Calculated properties

LDA on r2SCAN+rVV10 geometries gives tetragonal (P4mm) PbTiO3(001) sandwiched between short-circuited Rh(001) electrodes (17 cation planes thick, ending in PbO, fcc Rh strained to fit the film, abrupt single-domain model) (remark: the same calculation in HSE06 missed its lab check) an electron Schottky barrier height with polarization pointing away from the interface of 0.81 eV, a Φ_n (P pointing toward the interface) of 0.57 eV, a φ_Bp at the interface where P points from the electrode into the film of 0.84 eV and a hole barrier Φ_h at the interface with positive bound polarization charge of 1.07 eV. B2GP-PLYP-D3(BJ)//ωB97X-D3(BJ) gives e + SO(OH)2 → O + S(OH)2+ + 2e (dissociative ionization, gas phase) (parent molecule: sulfurous acid) (remark: not checked against measurements) a thermochemical threshold at 0 K of 13.61 eV. r2SCAN with HSE06 band edges predicts that the W_i defect in ferroelectric LN (remark: a lower state may be missing; a further charge may be stable) has a lowest stable defect charge state of 0.00 e. r2SCAN+rVV10 gives the reaction C3H7O* → C3H6 + O* + H* at a full inhibitor layer of isopropanol (bound by iPrOH → C3H7O* + ½ H2; 3.8 per nm²) on clean Ru(0001) (1.57 nm² cell) (remark: this method missed its lab check on layers' densities and losses; other bonds change too; the products may lie far above their lowest places) a heat of reaction at the DFT energy level (ΔE), to adsorbed products of 0.13 eV. r2SCAN+rVV10 gives a freestanding (110)-oriented nonpolar Pbcn Hf0.5Zr0.5O2 thin film with a thickness of 3 cation layers (indexed on a 5.0 × 5.7 × 5.2 Å cell, Hf and Zr in alternate planes, bare) (remark: not checked against measurements) a layer-resolved ECoN averaged over both slab faces, cation layer 1 from the surface of 5.3 and a layer-resolved ECoN averaged over both slab faces, cation layer 2 from the surface of 5.9. PBE0-D3(BJ)/SMD//B3LYP-D4 predicts that the aqueous cleavage of the Si-O bond of Si(OH)2-O in the ring Si(OH)2O(Si(OH)2O)2 (a cluster model of strained SiO2) by acid hydrolysis with H3O⁺ (3 further explicit waters, etchant at 1 mol/L, an alternative to the lowest path found, associative path) (remark: this method missed its lab check; probably too high, as the hydronium must stay beside the bond) has a Δ‡G at 25 °C (greatest increase from the reactants or any preceding local minimum) of 93.3 kJ/mol. optB88-vdW//rev-vdW-DF2 gives the reaction Rh(cod)* → Rh* + cod* on Rh(211) (cod: 1,5-cyclooctadiene) (remark: the same calculation in rev-vdW-DF2 missed its lab check; DFT didn't follow the whole path) a barrier height from the adsorbed reactant to the transition state of 1.47 eV. scalar-relativistic ωB97M-V predicts that an isolated neutral Ru–Hg atom pair (lowest electronic state found, relative to the separate atoms) (remark: not checked against measurements) has a V(r = 0.4 Å) of 7947.1 eV, a V(r = 0.45 Å) of 5531.5 eV, a V(r = 0.5 Å) of 3955.0 eV, a V(r = 0.6 Å) of 2175.5 eV, a V(r = 0.7 Å) of 1259.4 eV and a V(r = 0.8 Å) of 740.6 eV. ωB97M-V//ωB97X-D3(BJ) gives the gas-phase dissociative ionization e⁻ + Ni(CO)3(NCMe) → Ni(CO)2(NCMe) + CO⁺ + 2 e⁻ (NCMe: acetonitrile) (remark: not checked against measurements) a thermochemical threshold at 0 K of 15.11 eV. DFT-r2SCAN gives an O atom (bonded to 3 In; 1.85 Å from the defect) at interstitial H (charge +1; as a hydroxyl; nearest metals In at 2.6 Å, Zn at 2.6 Å, In at 2.7 Å, In at 3.1 Å and In at 3.2 Å) in amorphous oxide of In and Zn in the atomic ratio 2:1 (remark: not checked against measurements; a learned potential made the glass; includes a lasting rearrangement of the glass; without the cell's charged background, about 0.2 eV higher per unit of positive charge; with the core hole its sign may differ) an initial-state O 1s core-level shift (CLS) from the mean O binding energy in the defect-free film of 0.34 eV and an initial-state ΔBE(O 1s) vs. the same atom without the defect of 0.23 eV. r2SCAN-D4//ωB97X-D3(BJ) predicts that the gas-phase reaction HfI4 + Si(NH2)4 → Hf(NH2)I3 + SiI(NH2)3 (second reactant: a molecular model of an amino group; surface modeled: silicon nitride) (remark: not checked against measurements; the saddle lies below the separated products; another of the model's groups binds in the highest saddle, which may lie too low) has a 298 K activation enthalpy for the singlet channel measured from the separated-reactant asymptote of -42.9 kJ/mol. harmonic transition-state theory on RPBE//rev-vdW-DF2 gives the reaction Ni(iPr-amd)2* → Ni(CH3CH(CH2)NC(CH3)NCH(CH3)CH3)(iPr-amd)* + H* on Al/Ni-terminated NiAl(110) precovered with 8.5 H per nm² (1.64 nm² cell, iPr-amd: N,N'-diisopropylacetamidinate) (remark: any barrier to entering the layer is left out; may be too fast, as any rise to the separated fragments isn't counted) a log₁₀ of the reaction probability per gas-surface collision at 300 °C, without blocking by the layer of -35.5. ωB97M-V//r2SCAN+rVV10 gives the etch step (*O)2SiF(OH) + HF(g) + H2O(g) → (*O)SiF2(OH) + *OH + H2O(g) (HF breaking the Si-O back bond, with H2O as the proton's relay) on α-quartz SiO2(0001) with 9.7 geminal silanols per nm² (1.44 nm² cell) (remark: r2SCAN+rVV10 missed its lab check on barriers; a higher saddle may lie on the way; the saddle covers only a later part of the step; the saddle covers only part of the step) a reverse activation barrier relative to the adsorbed products of 0.67 eV. ωB97M-V with measured sublimation enthalpies and rev-vdW-DF2's formation energy of the solid predicts that the reaction Ni(iPr-dad)2(g) + 6 SiH2Cl2(g) → NiSi2(s) + iPr-dad(g) + 4 SiHCl3(g) + CH3CHCH2(g) + CH2CCH2(g) + 2 HCN(g) + 6 H2(g) (iPr-dad: 1,4-diisopropyl-1,4-diazabutadiene) (remark: this method missed its lab check) has a ΔH_r at 298 K of 3.44 eV. transition-state theory on r2SCAN+rVV10 gives the reaction [CH2O]* + HfCp(NMe2)3 → NMe2* + [CH2O]Hf(C5H5)(NMe2)2* (HfCp(NMe2)3 = (cyclopentadienyl)tris(dimethylamido)hafnium) at a full inhibitor layer of trimethoxy(propyl)silane (bound by Si(nPr)(OMe)3 → SiC5H13O2* + CH2O* + ½ H2; 2.0 per nm²) on clean W(110) (1.48 nm² cell, gas at 10 Pa) (remark: not checked against measurements; from a constrained structure, not a true saddle; with estimated vibrations) a log10 of the pre-exponential factor for the reaction from the adsorbed state in s⁻¹ at 250 °C of 8.2 and a lg(k/s⁻¹) for the reaction starting from the adsorbed state, 250 °C of -19.5. DFT-r2SCAN gives an O atom (bonded to 2 Ga and 1 Zn; 2.71 Å from the defect) at interstitial H (charge -1; as H on metal; nearest metals Ga at 1.5 Å, Ga at 1.8 Å, Ga at 3.0 Å, Ga at 3.1 Å and Ga at 3.2 Å) in amorphous oxide of Ga and Zn in the atomic ratio 5:1 (remark: such values missed their lab check; a learned potential made the glass; usually not the lowest form at this charge) a ¹⁷O C_Q of 4.96 MHz and an EFG asymmetry parameter η of 0.34. LAK on r2SCAN geometries gives a Ga atom (bonded to 5 O; 3.95 Å from the defect) at an O vacancy (charge +2; the missing O was bonded to 3 In and 1 Zn; nearest metals In at 2.2 Å, In at 2.4 Å, Zn at 2.5 Å, In at 2.5 Å and Zn at 3.1 Å) in amorphous InGaZnO4 (remark: such values missed their lab check; a learned potential made the glass) a C_Q(⁷¹Ga) of -15.8 MHz. DFT-r2SCAN predicts that Co diffusion by exchange with a vacancy in hexagonal WC (tungsten carbide) (#187) (on W's site, paired with a vacancy of W) (remark: this method missed its lab check) has an E_a for diffusion at constant c_v of 3.06 eV. HSE06 (partly with r2SCAN force constants) + T-matrix and Boltzmann transport gives the Cr_B defect in zincblende boron arsenide (charge +1, 2 unpaired electrons, no free-carrier scattering, 1e20 defects/cm³, 300 K, relaxation-time approximation) (remark: the same calculation in r2SCAN missed its lab check on dopants that give free carriers; leaves out scattering by the defect's spin or reorientation; from a small supercell, whose images affect the defect strongly) a phonon frequency at 50% thermal conductivity accumulation of 3.4 THz and a phonon MFP at 50% thermal conductivity accumulation of 170 nm. ωB97M-V//ωB97X-D3(BJ) predicts that the breakup of free PH2(CF3)⁺ into the CF3⁺ fragment ion and its neutral partner PH2 (remark: not checked against measurements) has a fragmentation energy at 0 K of 1.81 eV. r2SCAN+rVV10 predicts that wurtzite GaN co-doped with Zn (12.5% of cation sites) and Sn (12.5% of cation sites) (stress-free, one quasi-random Ga36Zn6Sn6N48 cell, single domain) (remark: not checked against measurements) has a piezoelectric tensor component e33 of 0.93 C m⁻², a piezoelectric tensor component e31 of -0.49 C m⁻², a piezoelectric tensor component e15 of -0.33 C m⁻² and an e31,eff of a substrate-clamped thin film of -0.75 C m⁻². r2SCAN+rVV10//rev-vdW-DF2 gives atomic Cl adsorbed on Si-terminated CoSi2(111) precovered with 6.3 CH2CHCH2 per nm² (1.12 nm² cell) (remark: the same calculation in rev-vdW-DF2 missed its lab check on clean surfaces; the surface itself rearranges; the layer rearranges into a higher form than its reference, and a lower one may exist; the search may have missed a lower arrangement of the layer) a surface binding energy of the adsorbate, E_b (negative if bound) of -3.16 eV and an adsorption energy penalty vs. the clean surface (positive = weaker binding) of 0.21 eV. LAK on r2SCAN geometries predicts that an O atom (bonded to 1 In and 2 Ga; 2.54 Å from the defect) at interstitial H (charge -1; as H on metal; nearest metals Ga at 1.6 Å, In at 1.9 Å, Ga at 2.7 Å, Zn at 3.1 Å and Ga at 3.2 Å) in amorphous phase of In-Ga-Zn-O with 2:2:1 cation stoichiometry (remark: such values missed their lab check; a learned potential made the glass; usually not the lowest form at this charge) has a ¹⁷O C_Q of 4.74 MHz. r2SCAN+rVV10 predicts that the reaction [C4H8O]* + Ru(tmm)(CO)3 → [C4H8O]Ru(tmm)(CO)2* + CO (Ru(tmm)(CO)3 = tricarbonyl(trimethylenemethane)ruthenium) at a full inhibitor layer of butanal (bound by butanal → C4H8O*; 0.9 per nm²) on amorphous Si3N4 with 4.3 NH2 and 4.3 NH per nm² (1.16 nm² cell) (remark: a spectator ligand has slipped on or left its metal; one patch of a glass that a learned potential made; the slab has a lower form) has a length of the reacting Ru–O bond in the transition-state structure of 2.48 Å and a length of the reacting Ru–C bond in the transition-state structure of 2.72 Å. DFT-r2SCAN predicts that 1L-GeSe in the SnS-type phase (at +4% biaxial strain, in a form with no polar shift, on the polar form's lattice) (remark: not checked against measurements) has an energy relative to the polar phase of 927.83 meV per 4-atom cell. r2SCAN+rVV10 gives the reaction Si-CH3 + H2 → Si-H + CH4 of one molecule with one Si-CH3 bond in organosilicate glass (SiCOH) with one methyl group to each Si (modelled as Si22C22O33H66) (at the bond with the lowest transition state found) (remark: barely checked against measurements; the glass is a bond-switching model; probably about 0.2 eV too low, to judge by coupled cluster on molecules) an activation energy relative to the molecule's lowest-energy state next to the bond of 2.84 eV. LAK on r2SCAN geometries gives an O atom (bonded to 3 In and 1 Zn at 2.01 to 2.34 Å) in amorphous In-Ga-Zn oxide (In:Ga:Zn = 3:1:2) (defect-free, quenched sample 7) (remark: such values missed their lab check; a learned potential made the glass) a ¹⁷O C_Q of 4.08 MHz. detailed balance with unit sticking on rev-vdW-DF2 predicts that AlH(N(CH3)2)2 adsorbed on Al-terminated γ-TiAl(110) (remark: this method missed its lab check on binding energies) has a log10 of the thermal desorption rate constant k_des in s⁻¹ at 200 °C of -9.9, a log10 of the thermal desorption rate constant k_des in s⁻¹ at 300 °C of -4.7 and a log10 of the thermal desorption rate constant k_des in s⁻¹ at 400 °C of -1.1. rev-vdW-DF2 gives Mo(CO)6 adsorbed on Si-terminated tetragonal MoSi2(112) precovered with 2.4 Cl per nm² (1.65 nm² cell) (remark: this method missed its lab check on clean surfaces) a surface binding energy of the adsorbate, E_b (negative if bound) of -0.51 eV. RPBE-D3//r2SCAN+rVV10 gives AlCl3 on a free-standing WS2 monolayer (coverage 0.72 per nm², intact) (remark: not checked against measurements; counts from the monomer, though the vapour can be largely dimers) an adsorption energy, negative when adsorption is favourable of -0.80 eV. binary-encounter-Bethe (BEB) theory on Hartree-Fock orbitals with an ωB97M-V threshold predicts that gaseous Ru(CO)3(py) (name: tricarbonyl(pyridine)ruthenium) (remark: not checked against measurements; Hartree-Fock's electronic state may differ from DFT's) has a maximum total electron-impact ionization cross section of 25.1 Å² and an E(σ_max) for electron-impact ionization of 84 eV. DFT-r2SCAN predicts that an O atom (bonded to 1 In and 3 Zn; 3.10 Å from the defect) at an O vacancy (charge 0; the missing O was bonded to 1 In and 3 Zn; nearest metals In at 1.7 Å, Zn at 1.8 Å, Zn at 1.9 Å, Zn at 2.3 Å and Zn at 3.4 Å) in amorphous oxide of In and Zn in the atomic ratio 1:3 (remark: not checked against measurements; a learned potential made the glass; with the core hole its sign may differ) has an initial-state O 1s core-level shift (CLS) from the mean O binding energy in the defect-free film of -0.11 eV and an initial-state ΔBE(O 1s) vs. the same atom without the defect of -0.06 eV.